Simulation summary

Within HSE06, InGa₅P₂As₄ (space group No. 6) (remark: doubtful: it includes the strain energy of another functional's geometry) is found to have a ΔE_mix vs. Pm In₃PAs₂ and Pm Ga₃PAs₂ of 14.32 meV atom⁻¹.